| Crystal | Symmetry | Theory | Main Raman peak position [cm^-1] | Area percentage of the strongest Raman peak | Raman efficiency of the strongest peak [×10⁻⁹ per cm per sr] | Total Raman scattering efficiency S [×10⁻⁹ per cm per sr] | Average electronic dielectric constant |
|---|---|---|---|---|---|---|---|
| YAM (Y₄Al₂O₉) | P2₁/c | r2SCAN | 380 | 6 | 9.3 | 160 | 3.46 |